First-principles data

Calculations on a dilute Zr solute in A15 Nb3Ge with r2SCAN meta-GGA yield a heat of solution of Zr of -0.44 eV, a heat of solution of Zr at saturation of 0.35 eV and a change of volume by one atom of Zr of 7.0 Å³.
Calculations on a dilute Zr solute in Ta5NbC4 (C2/m) with r2SCAN meta-GGA yield a heat of solution of Zr of -0.96 eV, a heat of solution of Zr at saturation of 0.36 eV and a change of volume by one atom of Zr of 3.4 Å³.
Calculations on a dilute Zr solute in Nb3AlC2 (P6_3/mmc) with r2SCAN meta-GGA yield a heat of solution of Zr of -0.99 eV, a heat of solution of Zr at saturation of 0.11 eV and a change of volume by one atom of Zr of 3.8 Å³.
Calculations on a dilute Zr solute in V6Fe7 (R-3m) with r2SCAN meta-GGA yield a heat of solution of Zr of -0.47 eV, a heat of solution of Zr at saturation of -0.19 eV and a change of volume by one atom of Zr of 8.5 Å³.
Calculations on a dilute Zr solute in Nb2B3 (Cmcm) with r2SCAN meta-GGA yield a heat of solution of Zr of -2.07 eV, a heat of solution of Zr at saturation of 0.17 eV and a change of volume by one atom of Zr of 2.9 Å³.
Calculations on a dilute Zr solute in Ta3W (Immm) with r2SCAN meta-GGA yield a heat of solution of Zr of 0.59 eV, a heat of solution of Zr at saturation of 0.59 eV, a change of volume by one atom of Zr of 3.8 Å³ and a binding energy of Zr with a vacancy of 0.33 eV.
With r2SCAN meta-GGA, we obtain for a dilute Zr solute in Sc3Si5 (P-62m) a heat of solution of Zr of -1.67 eV, a heat of solution of Zr at saturation of 0.30 eV and a change of volume by one atom of Zr of -1.1 Å³.
With r2SCAN meta-GGA, we obtain for a dilute Zr solute in Ti5Si4 (P41212) a heat of solution of Zr of -1.57 eV, a heat of solution of Zr at saturation of 0.08 eV and a change of volume by one atom of Zr of 5.2 Å³.
With r2SCAN meta-GGA, we obtain for a dilute Zr solute in ScHfN2 (R-3m) a heat of solution of Zr of -2.39 eV, a heat of solution of Zr at saturation of 0.14 eV and a change of volume by one atom of Zr of 1.4 Å³.